Calculated properties

r2SCAN meta-GGA predicts that Sc₂Te in Pnma (evaluated at temperature T = 600 K) (remark: metallic, and in good metals electrons carry most of the heat; the lattice part leaves out scattering by electrons, so may be too high) has an a-axis lattice thermal conductivity of 0.89 W m⁻¹ K⁻¹, a lattice thermal conductivity κ_l in the b direction of 1.4 W m⁻¹ K⁻¹ and a c-axis lattice thermal conductivity of 1.2 W m⁻¹ K⁻¹.

r2SCAN meta-GGA gives Lu₅Y₁₁O₂₄ in P1 an electronic part of the relative permittivity (ε_el) of 3.79, an ionic contribution to the dielectric constant of 9.01, a refr. index of 1.95, a birefringence of 0.003, a normal-incidence reflectivity from ε_∞ of 0.103 and an electronic polarizability α_e of 67.1 Å³ per formula unit.

HSE06+SOC predicts that ε-Ag₂V₄O₁₁ in C2/m has an intrinsic conductivity normalised by the scattering time τ along the axis of highest σ at 900 K of 0.00033 ×10¹⁸ per Ω m s, an undoped σ/τ along the second-best conducting axis at 900 K of 4e-05 ×10¹⁸ per Ω m s and a relaxation-time-normalized conductivity at 900 K (undoped, third-highest principal value) of 1.8e-05 ×10¹⁸ per Ω m s.

r2SCAN+U gives Cs₂CoO₃ in Cmce a Cs phonon band center of 66 cm⁻¹, a Co phonon band center of 288 cm⁻¹ and an O phonon band center of 349 cm⁻¹.

r2SCAN+U gives Ga₂CrSbO₈ in Cmmm (evaluated at temperature T = 600 K) a cubic-to-harmonic force ratio in percent at classical thermal displacements of 19, a percentage of the inverse lifetime of heat-carrying phonons due to four-phonon collisions of 10 and a coherences' conductivity κ_C as a percentage of total lattice thermal conductivity of 14.

r2SCAN+rVV10 gives BaGeSe3 in Cmce a one-dimensional rms displacement of Ba atoms at 0 K of 0.045 Å, a one-dimensional rms displacement of Ge atoms at 0 K of 0.043 Å and a one-dimensional rms displacement of Se atoms at 0 K of 0.048 Å.

r2SCAN meta-GGA predicts that α-SrGeO₃ has a square root of the a-axis mean-square displacement of O at 298 K of 0.106 Å, a √⟨u_b²⟩ of O at 298 K of 0.106 Å and a √⟨u_c²⟩ of O at 298 K of 0.099 Å.

r2SCAN meta-GGA predicts that Ho₂OSeF₂ in P6₃/m has a ⟨ε_∞⟩ of 4.42.

r2SCAN meta-GGA predicts that Ag₂GaBS₄ in I4̄ (remark: without LO-TO splitting) has a highest phonon wavenumber at q = 0 (without LO–TO splitting) of 603 cm⁻¹.

r2SCAN+U+rVV10 gives Al₂TiBr₈ in C2/c a mean onsite force constant of the aluminum atoms of 208 N/m, a mean onsite force constant of the titanium atoms of 104 N/m and a mean onsite force constant of the bromine atoms of 85 N/m.

r2SCAN+U gives ilmenite NiTiO₃ in R3̄ a mean onsite force constant of the nickel atoms of 185 N/m, a mean onsite force constant of the titanium atoms of 376 N/m and a mean onsite force constant of the oxygen atoms of 214 N/m.

HSE06+SOC gives Cu₂HgSiTe₂Se₂ in C2 an intrinsic conductivity normalised by the scattering time τ along the axis of highest σ at 600 K of 0.0017 ×10¹⁸ per Ω m s, an intrinsic conductivity normalised by the scattering time τ along the axis of highest σ at 900 K of 0.042 ×10¹⁸ per Ω m s, an undoped σ/τ along the second-best conducting axis at 600 K of 0.0015 ×10¹⁸ per Ω m s, an undoped σ/τ along the second-best conducting axis at 900 K of 0.040 ×10¹⁸ per Ω m s, a relaxation-time-normalized conductivity at 600 K (undoped, third-highest principal value) of 0.0011 ×10¹⁸ per Ω m s and a relaxation-time-normalized conductivity at 900 K (undoped, third-highest principal value) of 0.028 ×10¹⁸ per Ω m s.